Computed values

When Sc replacing Mg next to the O vacancy in magnesium oxide (Fm-3m) (charge 0, spin 1/2, about C2v symmetry, nucleus: Mg with 5 O at 2.10 to 2.12 Å, 4.08 Å from the atom with the most spin) is calculated with DD-PBE0 on HSE06 geometries, the quadrupole coupling eQVzz/h of ²⁵Mg is 0.80 MHz and the net spin on the atom (in its Voronoi cell) is -0.022 electrons.

We ran r²SCAN on HSE06 geometries on Mg replacing Hf next to Mg replacing Hf in hafnium oxide (Pca2<sub>1</sub>) (charge -1, spin 1/2, about C1 symmetry, nucleus: Mg with 6 O at 2.05 to 2.30 Å, part of the defect, 3.19 Å from the atom with the most spin) (remark: this charge is never the stable one; the electron may be partly the host's own) and found that its quadrupole coupling eQVzz/h of ²⁵Mg is -7.57 MHz and its net spin on the atom (in its Voronoi cell) is 0.008 electrons.

We ran DD-PBE0 on HSE06 geometries on Li replacing Zn next to Mg replacing Zn in IGZO (P2/m) (Ga and Zn ordered in rows, charge +1, spin 1, about Cs symmetry, nucleus: Mg with 5 O at 1.97 to 2.17 Å, part of the defect, 4.11 Å from the atom with the most spin) and found that its quadrupole coupling eQVzz/h of ²⁵Mg is -2.24 MHz and its net spin on the atom (in its Voronoi cell) is 0.000 electrons.

We ran PBEsol on HSE06 geometries on Mg on Zr's site next to Si on Zr's site in monoclinic ZrO2 (P21/c) (charge -1, spin 1/2, about C1 symmetry, nucleus: Mg with 7 O at 2.04 to 2.42 Å, part of the defect, 4.79 Å from the atom with the most spin) (remark: this charge is never the stable one) and found that its quadrupole coupling eQVzz/h of ²⁵Mg is 4.49 MHz and its net spin on the atom (in its Voronoi cell) is 0.001 electrons.

We ran HSE06 on C on N's site next to Mg on Si's site in β-Si3N4 (P63/m) (charge 0, spin 1/2, on the N site with 3 Si at a mean 1.73 Å, about C1 symmetry, nucleus: Mg with 3 N at 1.90 to 1.92 Å and 1 C at 2.27 Å, part of the defect, 2.27 Å from the atom with the most spin) and found that its quadrupole coupling eQVzz/h of ²⁵Mg is 23.9 MHz, its field-gradient asymmetry η is 0.31, its net spin on the atom (in its Voronoi cell) is 0.054 electrons, its net s spin on the atom (in its PAW sphere) is 0.002 electrons, its net p spin on the atom (in its PAW sphere) is 0.010 electrons and its net d spin on the atom (in its PAW sphere) is 0.006 electrons.

We ran PBEsol on HSE06 geometries on Mg on C's site next to a vacancy of C in C (Fd-3m) (charge -2, spin 1, about D3d symmetry, nucleus: Mg with 6 C at 2.06 to 2.07 Å, part of the defect, 2.06 Å from the atom with the most spin) and found that its quadrupole coupling eQVzz/h of ²⁵Mg is -8.28 MHz and its net spin on the atom (in its Voronoi cell) is 0.065 electrons.

When Mg replacing In next to Mg replacing In in bixbyite indium oxide (charge -1, spin 1/2, on the In site with 6 O at a mean 2.18 Å and the In site with 6 O at a mean 2.19 Å, about C1 symmetry, nucleus: Mg with 6 O at 2.12 to 2.26 Å, part of the defect, 2.26 Å from the atom with the most spin) is calculated with PBEsol on HSE06 geometries (remark: this charge is never the stable one), the quadrupole coupling eQVzz/h of ²⁵Mg is 5.07 MHz and the net spin on the atom (in its Voronoi cell) is -0.004 electrons.

We ran DD-PBE0 on HSE06 geometries on C replacing O next to Mg replacing Ga in β-gallium oxide (C2/m) (charge 0, spin 1/2, on the O site with 3 Ga at a mean 1.91 Å and the Ga site with 6 O at a mean 2.00 Å, about C1 symmetry, nucleus: Mg with 5 O at 1.98 to 2.10 Å, part of the defect, 2.74 Å from the atom with the most spin) and found that its quadrupole coupling eQVzz/h of ²⁵Mg is 13.4 MHz and its net spin on the atom (in its Voronoi cell) is 0.031 electrons.

We ran DD-PBE0 on HSE06 geometries on As on Si's site next to Mg on Si's site in 4H-SiC (P63mc) (4H polytype, charge 0, spin 1/2, on the quasi-cubic site of Si and the quasi-cubic site of Si, about C1 symmetry, nucleus: Mg with 4 C at 2.06 to 2.17 Å, part of the defect, 2.17 Å from the atom with the most spin) and found that its quadrupole coupling eQVzz/h of ²⁵Mg is 15.3 MHz and its net spin on the atom (in its Voronoi cell) is 0.052 electrons.

We ran HSE06 on Mg replacing B in h-boron nitride (P6<sub>3</sub>/mmc) (at the measured lattice, charge +1, spin 1, about C3v symmetry, nucleus: Mg with 4 N at 1.99 to 2.11 Å, part of the defect, 1.99 Å from the atom with the most spin) and found that its quadrupole coupling eQVzz/h of ²⁵Mg is -12.1 MHz, its field-gradient asymmetry η is 0.00, its net spin on the atom (in its Voronoi cell) is -0.003 electrons, its net s spin on the atom (in its PAW sphere) is -0.006 electrons, its net p spin on the atom (in its PAW sphere) is -0.001 electrons and its net d spin on the atom (in its PAW sphere) is 0.006 electrons.